{"formula": "MoTa₂W₄", "sg": "R3̄m", "case": "uniaxially strained by +1.6% along [0001]", "xc": "EAM (force field)", "remark": "without LO-TO splitting", "highest phonon wavenumber at q = 0 (without LO–TO splitting) [cm-1]": 217}